Computed values

We ran LDA on a substitutional bromine impurity at the oxygen site (6-fold site) in cesium sodium titanium oxide (CsNaTiO3) (space group Cmcm, No. 63) (on 1 of 24 sublattice sites) and found that its net spin moment of the cell is 1 μB and its largest spin moment on one atom is 0.875 μB.